Computed values

Compound  Case  Theory  Remark  ⁷¹Ga NMR quadrupolar coupling parameter C_Q [MHz]
amorphous gallium zinc oxide with an atomic Ga:Zn ratio of 5:1  Ga atom (bonded to 4 O; 3.72 Å from the defect) at interstitial H (charge +1; as a hydroxyl; nearest metals Ga at 2.4 Å, Ga at 2.5 Å, Ga at 2.5 Å, Zn at 3.0 Å and Ga at 3.1 Å)  LAK on r²SCAN geometries  such values missed their lab check; a learned potential made the glass  -11.8